Simulation summary

The (11-20) surface of Zr4InC2S (space group P-6m2) (6.7 Å film) was studied in HISS (remark: doubtful: it includes the strain energy of another functional's geometry), where its surface formation energy equals 2.34 J m⁻².

The (001) surface of LiO (space group Pnma) (15.4 Å film) was studied in HISS (remark: doubtful: it includes the strain energy of another functional's geometry), where its surface formation energy equals 0.95 J m⁻².

Within r2SCAN+SOC, the (11-20) surface of LaPdAuAg (space group R3m) (6.9 Å film) (remark: doubtful: it includes the strain energy of another functional's geometry) is found to have a surface formation energy of 1.05 J m⁻².

Within PET-OMat-S (machine-learned potential), the (100) surface plane of tetragonal AgAuPdCa (space group I-4m2) (8.3-Å-thick slab) is found to have a surface formation energy of 0.75 J m⁻².

Within DFT-PBEsol, the (100) surface plane of tetragonal GaCu<sub>2</sub>LaGe (space group P4/nmm) (8.4-Å-thick slab) is found to have a surface formation energy of 1.44 J m⁻².

The (001) surface plane of monoclinic IrSbP (space group P2<sub>1</sub>/c) (11.5-Å-thick slab) was studied in DFT-r2SCAN, where its surface formation energy equals 1.36 J m⁻².

The (001) surface plane of monoclinic CrP<sub>4</sub> (space group C2/c) (10.6-Å-thick slab) was studied in DFT (LDA) (remark: doubtful: it includes the strain energy of another functional's geometry), where its surface formation energy equals 1.18 J m⁻².

The (100) surface of Ta5WC6 (space group C2/m) (14.1 Å film) was studied in DFT-PBEsol, where its surface formation energy equals 3.42 J m⁻².

Within DFT-r2SCAN, the (100) surface of FrAgF5 (space group C2/m) (13.3 Å film) is found to have a surface formation energy of 0.12 J m⁻².

Within DFT (LDA), the (11-20) surface plane of hexagonal Al<sub>2</sub>PAs (space group P-6m2) (7.3-Å-thick slab) (remark: doubtful: it includes the strain energy of another functional's geometry) is found to have a surface formation energy of 0.80 J m⁻².

Within vdW-DF2, the (001) surface of InAl8 (space group I4/mmm) (8.0 Å film) (remark: doubtful: it includes the strain energy of another functional's geometry) is found to have a surface formation energy of 0.41 J m⁻².

Within DFT-PBEsol, the (100) surface of Rh2Pt (space group I4/mmm) (9.5 Å film) is found to have a surface formation energy of 2.69 J m⁻².